First-principles data

Compound; Symmetry; Case; Theory; Result
MoSi3C4; P3m1; (11-20) surface, 7.7 Å film; PBEsol; "mean nearest-neighbor separation 1.854 angstrom; film thickness (nucleus to nucleus) 6.424 angstrom; shortest nearest-neighbor distance 1.774 angstrom"
Cu2ZnSnSTeSe2; P1, triclinic; -; PBEsol; formation energy per atom -0.34 eV per atom